- amorphous SiO2 with 2.1 OSiMe3 and 2.1 OH per nm², surface Si atom (bonded to O and 2 C, and to O of the adsorbate; 1.6 Å below the adsorbate-free surface's top heavy atom) beside reacted RuO4 (turned into CH3O4Ru (with CH3 from the slab, on Si)), coverage 0.69 per nm²: r²SCAN on r²SCAN+rVV10 geometries (remark: one small patch, and a learned potential made the glass; the surface is metastable, as it has a lower form; other products may be lower) Bader charge on Si in the ground state 3.00 e, Bader charge of Si with the core hole (hole charge included) 2.60 e